At the ωB97M-V/C-PCM//B3LYP-D4 level, OH⁻ attack, with N(CH₃)₄⁺, on the Si-Si bond of Si(OH)₂-Si in water, at an edge site of a ten-atom Si cluster capped with H that models a Si(100) surface (associative mechanism, 3 additional explicit waters, preformed etchant complex at 1 mol/L) (remark: this method missed its lab check) shows a Gibbs free energy barrier at 25 °C (largest rise from the reactants or any preceding minimum) of 58.4 kJ/mol and a log10 of the Eyring rate constant per bond (s⁻¹) at 25 °C and 1 M preassociated etchant of 2.6.
At the RPBE on rescaled r2SCAN geometries level, an added chlorine atom in amorphous TiSi (one cell, most favorable site, Ti–2.46/2.47/2.51/2.55/2.70/2.83 Å, ZPE neglected) (remark: not checked against measurements; a site's energy may be too low, if the glass itself settled; a most stable site has a host atom moved to another place, and a lower one may have been missed; a learned potential made the glass) shows an energy of solution per solute atom at the most favorable site with respect to gas-phase Cl₂ of -0.05 eV.
According to r²SCAN, Si dissolved in Ru1 Ti1 [Pm-3m] (chemical potentials bounded by the elemental phases or spontaneous vacancy formation, competing compounds not considered) (remark: this method missed its lab check; this route is in doubt) has an activation energy for Ru-vacancy-mediated diffusion at equilibrium under Ru-rich conditions, referenced to the most stable site of 9.64 eV, a Ru-rich equilibrium activation enthalpy of diffusion via V_Ti, with its most stable site as the zero of energy of 4.89 eV, a Ti-rich equilibrium activation enthalpy of diffusion via V_Ru, with its most stable site as the zero of energy of 5.01 eV and an activation energy for Ti-vacancy-mediated diffusion at equilibrium under Ti-rich conditions, referenced to the most stable site of 7.05 eV.
According to harmonic transition-state theory on optB88-vdW//rev-vdW-DF2, Rh(CH₂CHCH₂)(CO)₂* → Rh(CH₂CHCH)(CO)₂* + H* on Rh(211) precovered with 1.9 CH₂CHCH₂/nm² (A = 1.07 nm²) (remark: the same calculation in rev-vdW-DF2 missed its lab check on clean surfaces' barriers; the layer rearranges into a higher form than its reference, and a lower one may exist; may be too fast, as any rise to the separated fragments isn't counted) has a log₁₀ of the forward rate constant k_f (s⁻¹) at 200 °C of 9.2, a log₁₀ of the forward rate constant k_f (s⁻¹) at 300 °C of 9.8 and a log₁₀ of the forward rate constant k_f (s⁻¹) at 400 °C of 10.2.
At the PBEsol ΔSCF on r2SCAN+rVV10 geometries level, an O atom (in C6H5CoO; bonded to C, and to Ni of the surface) of the adsorbed product of the step CoCp(CO)2 → Co(C5H5)(CO)* + CO* on bare Ni(111) (coverage 1.20 per nm²) (remark: its lab check passed, but had no case like this; the product may have lower forms) shows an O 1s core-level binding energy relative to E_F (calibrated against one experimental peak) of 530.96 eV.
At the r²SCAN level, polar orthorhombic (Pca21) HfO2 with Y on 6.25% of the cation sites and compensating vacancies on 1.56% of the O sites (clamped to the polar phase's (111) plane at +3% biaxial strain, in its own lowest orientation, one quasi-random Hf30Y2O63 cell) (remark: not checked against measurements) shows an energy relative to the polar o-phase (Pca2_1) film of 0.0 meV per formula unit.
According to rev-vdW-DF2, CH3 adsorbed on Ir(111) precovered with 3.9 CO per nm² (1.03 nm² cell) (remark: this method missed its lab check on clean surfaces) has an adsorption energy ΔE_ads (exothermic negative) of -2.03 eV and a change in adsorption energy relative to the clean surface (positive = weaker binding) of 0.19 eV.
According to r2SCAN+rVV10, initially unpassivated ruthenium (10-10) surface with hydrogen adsorbed to an areal density of 8.7 atoms/nm² (cell area 0.92 nm²) (remark: its electronic state is in doubt; r2SCAN+rVV10's magnetism here may be an artefact) has a mean net atomic charge (Bader) of added H with 2 Ru neighbours of -0.25 e and a ⟨d(H–Ru)⟩ for added H bonded to 2 Ru of 1.803 Å.
At the r2SCAN on HSE06 geometries level, a substitutional Tc impurity (TcC) in diamond (carbon) (charge +1, spin 1, about Td symmetry, nucleus: C with 4 C at 1.52 to 1.55 Å, 3.93 Å from the atom with the most spin, mean of 12 alike) shows an atomic spin population (Voronoi partitioning) of 0.004 electrons.
According to PBE0-D3(BJ)//ωB97X-D3(BJ), the vapor-phase exchange reaction [Rh(acac)(cod)] + SiCl₄ → [Rh(cod)Cl] + SiCl₃OC(CH₃)(CHC(CH₃)(O)) (acac: acetylacetonate, cod: 1,5-cyclooctadiene) (remark: not checked against measurements) has an enthalpy of the singlet transition state for step 1 of 2 relative to the separated reactants at 298 K of 45.4 kJ/mol.
According to HSE06, monoclinic P21/c ZrO₂ co-doped with Sr (3.12%) and Nb (6.25%) on the cation sublattice (fully relaxed, single Zr₂₉Nb₂SrO₆₄ SQS) (remark: not checked against measurements) has a smallest pseudocubic lattice constant of 5.155 Å, an intermediate pseudo-cubic cell parameter of 5.204 Å and a longest pseudocubic lattice parameter of 5.328 Å.
According to PBEsol, the band of the skeletal bend at Ge bonded to three Ge and N (mixed with the motion of the slab's own bonds; skeletal bend at N bonded to two C and Ge; one mode per cell) at the reacting site after the step Hf(NMe2)4 → Hf(NMe2)3* + NMe2* on bare Ge(100), with buckled dimers (p(2×2)) (1.3 nm² cell) (remark: not checked against measurements; another conformer than in r2SCAN+rVV10; the product may have lower forms; rough, from few k-points) has an absolute IR intensity A per cell (E ∥ surface, both directions summed) of 66 km/mol.
At the LC-ωPBE-D3(BJ)/SMD//B3LYP-D4 level, the aqueous cleavage of the Ge-O bond of Ge(GeH3)(OH)2-OGeH3 (a cluster model of germanium's native oxide) by F⁻ (microsolvated by 3 extra waters, 1 mol/L etchant, associative route) (remark: this method missed its lab check; the change with temperature is unreliable) shows a log10 of the Eyring rate constant per bond (s⁻¹) at 80 °C and 1 M etchant of -1.4.
According to r2SCAN ΔSCF on HSE06 geometries, a Ge atom (bonded to 3 Ge at 2.50 to 2.54 Å; 0.0 Å from the defect's centre; 0.2 Å into the Ge from the interface) at a Ge dangling bond (backed by three Ge) (charge -1; 0.2 Å into the Ge from the interface) in a stack of HfO₂-on-germanium system with (001) substrate orientation (remark: atoms' shifts narrowly missed their lab check; one small model of the interface; includes a wider rearrangement of the stack) has a ΔE_B(Ge 2p) referenced to the mean E_B inside the Ge without the defect of -1.17 eV.
At the r2SCAN molecular dynamics level, the recoil ejection of C from the surface of 4H-SiC(0001) with one H on each top Si atom (cell 0.98 nm², 0 K, C lying 2.10 Å below the highest atom (4 C-Si bonds to the surface) recoiling with 21.06 eV at 50° from the outward normal, azimuth random and open, single trajectory) shows a force on carbon directed back towards the surface at 47.19 fs of 1.22 eV/Å, a force on carbon directed back towards the surface at 56.82 fs of 0.74 eV/Å, a force on carbon directed back towards the surface at 68.33 fs of 0.43 eV/Å and a force on carbon directed back towards the surface at 80.17 fs of 0.25 eV/Å.
At the HSE06 on r2SCAN geometries level, an In atom (bonded to 6 O; 3.80 Å from the defect) at an O vacancy (charge +2; the missing O was bonded to 2 In and 1 Zn; nearest metals In at 2.4 Å, Zn at 2.5 Å, In at 2.6 Å, In at 3.3 Å and In at 3.6 Å) in amorphous phase of In-Ga-Zn-O with 10:1:1 cation stoichiometry (remark: such values missed their lab check, which had only other elements; a learned potential made the glass; the structure isn't a minimum in HSE06; includes a lasting rearrangement of the glass) shows an indium-115 quadrupolar coupling C_Q of 135 MHz.
At the r²SCAN level, an O atom (bonded to 3 Ga at 1.83 to 1.92 Å) (the 3rd highest in coupling of 3 such) in amorphous Ga-Zn-O with Ga:Zn = 5:1 (non-defective cell, melt-quench realization 6) (remark: such values missed their lab check; a learned potential made the glass) shows a C_Q(¹⁷O) of 4.39 MHz and an EFG tensor asymmetry of 0.52.
According to LAK on r2SCAN geometries, an O atom (bonded to 2 Ga and 2 Zn; 2.85 Å from the defect) at an O vacancy holding two H (charge +2; as one H on metal and a hydroxyl; the missing O was bonded to 2 Ga and 1 Zn; nearest metals Ga at 1.9 Å, Ga at 1.9 Å, Ga at 2.9 Å, Zn at 3.0 Å and Zn at 3.3 Å) in amorphous Ga-Zn-O with Ga:Zn = 1:2 (remark: such values missed their lab check; a learned potential made the glass) has a C_Q(¹⁷O) of -1.62 MHz.
According to r2SCAN ΔSCF on r2SCAN+rVV10 geometries, a surface Hf atom (bonded to 6 O, and to F of the adsorbate; 3.3 Å below the adsorbate-free surface's top heavy atom) beside intact adsorbed SiMe3F on amorphous HfO₂ with 6.7 OH groups/nm² (areal coverage of 0.84 per square nanometer) (remark: its lab check passed, but had no case like this; one small patch, and a learned potential made the glass; less sure for a transition metal in a compound) has an E_B(Hf 4f7/2) − E_B(substrate Hf 4f7/2) of 0.32 eV, a Hf 4f7/2 BE shift from the substrate line (initial-state part only) of 0.22 eV and a final-state contribution to the Hf 4f7/2 core-level shift relative to the substrate peak of 0.10 eV.
According to HSE06-D3(BJ)//r2SCAN+rVV10, the reaction Zr(acac)2* + F* + Hacac(g) → Zr(acac)3* + HF(g) at a top Zr atom (originally bonded to 6 F) on amorphous ZrF4 (1.39 nm² cell) (remark: not checked against measurements; a state may be metastable; crowded by its periodic images; one site of one small amorphous model) has a reaction energy of the ligand's uptake of 0.75 eV.
At the HSE06 ΔSCF on r2SCAN+rVV10 geometries level, a C atom (bonded to H and 2 N; C-N 1.33 to 1.34 Å) of intact adsorbed 1,2,4-triazole on hydroxylated anatase TiO2(001), with 4.7 terminal OH per nm² (coverage 0.78 per nm²) (remark: the real surface's full reconstruction is left out) shows a C 1s binding energy (referenced to the vacuum level of the adsorbate-free surface, calibrated to one measured line) of 292.08 eV.
According to rev-vdW-DF2//r2SCAN+rVV10, the etch step COF2(g) → COF (on 1 Ga and 1 O) + F (on 2 Ga), with the surface's Ga-O parted (COF2 breaking its C-F bond) on clean (010)-oriented β-Ga₂O₃ surface (in-plane cell area of 1.37 nm²) (remark: not checked against measurements; the surface is metastable, as it has a lower form) has an initial-state adsorption energy E_ad (negative for binding) of -0.65 eV and a reaction energy ΔE_r (product relative to isolated reactants) of -3.16 eV.
At the r2SCAN on HSE06 geometries level, Fe in an interstitial position (Feᵢ) in zinc-blende gallium arsenide [F-43m] (charge +2, spin 2, about C3v symmetry, nucleus: As with 4 Ga at 2.43 to 2.46 Å, 4.7 Å from the atom with the most spin, mean of 3 alike) shows a ⁷⁵As NQCC of 18.6 MHz and an atomic spin population (Voronoi partitioning) of 0.011 electrons.
At the r2SCAN+rVV10 level, a 4-layer stack of MoSi2N4 in AbBcBbA BcCaCcB CaAbAaC BcCaCcB stacking (sites lettered from the bottom, anions in capitals) shows a lattice parameter fixed to that of the isolated monolayer of 2.891 Å.
At the optB86b-vdW level, a bilayer of SnSSe (Se-Sn-S from the bottom) on SnS₂ in AbC CaB stacking (sites labeled bottom to top, uppercase for anions and lowercase for cations, strained to the same lattice parameter) (remark: not checked against measurements) shows a potential step ΔV (upper minus lower vacuum) of -343.4 mV.
At the HSE06 ΔSCF level, a Si atom (bonded to 4 N at 1.70 to 1.89 Å; 2.8 Å from the defect's centre; 2.2 Å into the amorphous Si3N4 from the interface at the Ga face (0001) of GaN) at an N dangling bond (backed by two Si) (charge 0; spin moment 1 μB; 3.3 Å into the amorphous Si3N4 from the interface at the Ga face (0001) of GaN) in a stack of Si₃N₄/GaN stack with interfaces on the polar GaN faces (remark: atoms' shifts narrowly missed their lab check; one small model of the interface; the mean of any spin-split line; the frozen core made Si's shifts 12% too large in test molecules) shows a Si 2p XPS peak shift toward higher binding energy from the average position inside the amorphous Si₃N₄ before the defect is introduced of 0.21 eV.
According to r2SCAN on HSE06 geometries, Hf on Al's site next to Mg on Al's site in α-Al2O3 [R-3c] (charge +1, spin 1/2, about C1 symmetry, nucleus: Al with 6 O at 1.81 to 2.00 Å, 1.84 Å from the atom with the most spin) has a ²⁷Al quadrupolar coupling constant of -3.55 MHz and an atomic spin population (Voronoi partitioning) of -0.007 electrons.
According to a mean-field microkinetic model on RPBE//rev-vdW-DF2 (worse than guessing on published processes), thermal ALD, film: Al₃Ti, starting surface: Al₃Ti(110), Al-terminated, pulse sequence: Ti(CH₃)Cl₃, AlH(CH₃)₂ (doses: 10 Pa for 2 s then 100 Pa for 10 s, with 5 s purges) (remark: this model missed its lab check; growth from the precursor alone may be false; the model has no sink for the precursor's carbon, so any that stays limits growth; saturation is unsure, as dense layers rebuild the surface; the cycles deposit an excess of the co-reactant's metal, off the film's composition, with solid C favoured; the amount may depend on the film's assumed reach; the co-reactant alone keeps depositing its own metal; the precursor alone deposits more if its residues can form a compound) has a net Ti GPC at 300 °C of 22 atoms/nm².
According to r²SCAN, an O atom (bonded to 2 In, 1 Ga and 1 Zn; 3.74 Å from the defect) at interstitial H (charge -1; as a hydroxyl; nearest metals Ga at 2.4 Å, In at 2.5 Å, Ga at 2.7 Å, Zn at 2.7 Å and In at 2.7 Å) in amorphous phase of In-Ga-Zn-O with 2:1:1 cation stoichiometry (remark: not checked against measurements; a learned potential made the glass; metals trap two of the electrons, and in HSE06 such forms are almost never as stable as charge +1; includes a lasting rearrangement of the glass; without the cell's charged background, about 0.2 eV higher per unit of positive charge; with the core hole its sign may differ) has an initial-state O 1s core-level binding energy shift relative to the O average in the defect-free film of 0.45 eV and a ΔE_B(O 1s, initial state) with respect to the same site in the defect-free cell of 0.00 eV.
At the r²SCAN level, a vacant O site near the interface of the ZrO₂/SiO₂ stack on the (001) face of Si (0.4 Å into the amorphous SiO2 from interface 3, the second interface of SiO2 with ZrO2, at a site bonded to 1 Si + 2 Zr, Fermi level at the VBM of Si, against O2 molecules) (remark: one site in one model; not converged with the cell's size; not checked against measurements) shows a formation energy (q = +1) of 6.85 eV.
According to rev-vdW-DF2, an antiparallel bilayer of CdI2-type ZnCl2 on GaS midway between AbbA BaC and AbbA CbA stacking (sites labeled bottom to top, uppercase for anions and lowercase for cations, strained to the same lattice parameter) (remark: not checked against measurements) has a stacking energy relative to AbbA BaC of 10.62 meV per unit cell, a vertical distance between the nearest atomic planes of adjacent layers of 3.219 Å and a potential step ΔV (upper minus lower vacuum) of 68.0 mV.
According to LAK on r2SCAN geometries, an O atom (bonded to 2 In and 1 Ga; 2.57 Å from the defect) at interstitial H (charge +1; as a hydroxyl; nearest metals Ga at 2.4 Å, In at 2.6 Å, Ga at 2.9 Å, In at 2.9 Å and In at 3.1 Å) in amorphous In-Ga oxide (In:Ga = 2:1) (remark: such values missed their lab check; a learned potential made the glass) has a C_Q(¹⁷O) of 4.03 MHz.